Calculated properties

The (100) face of orthorhombic RhRu3 in Imm2 (8.1-Å-thick slab) was studied in r2SCAN+SOC, where its density of states within about 0.2 eV of the Fermi energy equals 1.452 states/eV per atom.